Simulation summary

| formula | space group | system | method | remark | result |
|---|---|---|---|---|---|
| FeWN2 | P6_3/mmc, No. 194 | - | r²SCAN | - | volume 9.8 Å³ per atom |
| Li4In3AlGe4 | P-43m, No. 215 | - | r2SCAN+rVV10 | - | formation energy -0.33 eV per atom |
| Ta2CAs | P6_3/mmc, No. 194 | - | the bands' velocities (r2SCAN, with PBEsol's spin-orbit correction) | - | plasma energy in r2SCAN, with any correction for spin-orbit coupling 5.27 eV |
| MgInGaTe2Se2 | C2 | - | r2SCAN+rVV10 | - | shear modulus 17 GPa; Young's modulus 44 GPa |
| Cu3Co2AlO6 | P6_3/mcm, No. 193 | - | r2SCAN+U | - | volume 9.9 Å³ per atom |
| Tb2CoGeO6 | P21/c | (10-1) surface | r2SCAN+rVV10 | - | surface energy 1.84 J/m² |
| YSiF(101) slab | P4/nmm, No. 129 | - | r²SCAN | - | work function 3.06 eV |
| BaHg2Zn2S5 | P222_1, No. 17 | - | HSE | - | theoretical least direct gap 2.02 eV |
| LuCu4Sc3O4Se4 | P4mm, No. 99 | - | r²SCAN | - | net magnetic moment 0.00 μB per atom |
| Ga | Pnnm, No. 58 | - | r²SCAN | - | formation energy 0.10 eV per atom |
| HgCdIn4Se8 | F-43m, No. 216 | temperature: 600, bands: hse06, carriers: holes, doping: 19 | r2SCAN's bands fitted to HSE06's (with spin-orbit coupling) | - | band gap of the bands used, in HSE06 with spin-orbit coupling 0.56 eV |
| Ge5Te3SeS | R3m, No. 160 | temperature: 300, bands: hse06, carriers: electrons, doping: 19 | strained cells' levels (r2SCAN, without spin-orbit coupling) | - | electrons' deformation potential 2.7 eV |
| ReRu2Al3Ge2 | P-4n2, No. 118 | - | r²SCAN | the magnetic order is undecided | net magnetic moment 0.10 μB per atom |
| LiCaAg2SnBi | P-4m2, No. 115 | - | r²SCAN | - | volume 25.2 Å³ per atom |
| Ga2Te3 | I-42d | temperature: 600, bands: hse06, carriers: holes, doping: 19 | AMSET without the carriers' screening of phonons (r2SCAN's bands fitted to HSE06's, with spin-orbit coupling) | - | mobility of holes at 600 K by AMSET 18 cm²/(V s); mobility of holes at 600 K by AMSET along the second-best axis 22 cm²/(V s); share of polar phonons in the pure crystal's scattering of holes at 600 K 91 %; rate at which polar phonons scatter holes in the pure crystal at 600 K 103.4 per ps; mobility with 10¹⁹ holes per cm³ at 600 K by AMSET 15 cm²/(V s); conductivity with 10¹⁹ holes per cm³ at 600 K by AMSET 24 S/cm |
| CaZr(BO3)2 | R-3, No. 148 | - | r²SCAN | - | lattice thermal conductivity along a at 300 K by the Boltzmann equation in r2SCAN 7.92 W/(m K); lattice thermal conductivity along b at 300 K by the Boltzmann equation in r2SCAN 7.92 W/(m K); lattice thermal conductivity along c at 300 K by the Boltzmann equation in r2SCAN 5.09 W/(m K); free path beyond which half of the heat is carried at 300 K by the Boltzmann equation in r2SCAN 23.4 nm; mean lattice thermal conductivity with one isotope of each element at 300 K by the Boltzmann equation in r2SCAN 7.13 W/(m K); share of the heat-carrying phonons' scattering that is by four-phonon collisions at 300 K by the Boltzmann equation in r2SCAN 5.5 % |
| SnSe | P6_3/mmc, No. 194 | - | r2SCAN with spin-orbit coupling | - | inversion energy by r2SCAN (negative if inverted) -1.09 eV |
| Cs2CdGeSe4 | C2/c | - | r2SCAN+rVV10 | - | bulk modulus 23 GPa |
| ScCuAl4 | P4/mmm | - | r²SCAN | - | volume 15.7 Å³ per atom |
| Mg3InH2 | P4mm | - | r²SCAN | - | formation energy -0.12 eV per atom |
| ErCoGe | P-62m | double counting: fixed, bands: r2scan, kelvin: 600 | r2SCAN+DMFT at 600 K with a fixed double counting | with mostly assumed scattering | paramagnet's electronic thermal conductivity at 600 K by DMFT 11.0 W/(m K) |
| AlGe2Si2As | Imm2, No. 44 | - | r²SCAN | - | net magnetic moment 0.00 μB per atom |
| AlMoO3 | P2_1/m, No. 11 | - | r2SCAN+U | - | net magnetic moment 0.00 μB per atom |
| GaAl4P5 | Cmc21 | temperature: 300, grain: 20 | HSE | - | lattice thermal conductivity in its best direction at 300 K by the Boltzmann equation in HSE06 45.37 W/(m K); mean lattice thermal conductivity with one isotope of each element at 300 K by the Boltzmann equation in HSE06 40.51 W/(m K); share of the heat-carrying phonons' scattering that is by four-phonon collisions at 300 K by the Boltzmann equation in HSE06 5.9 %; free path beyond which half of the heat is carried at 300 K by the Boltzmann equation in HSE06 491.4 nm; lattice thermal conductivity along a at 300 K by the Boltzmann equation in HSE06 33.61 W/(m K); lattice thermal conductivity along b at 300 K by the Boltzmann equation in HSE06 40.92 W/(m K) |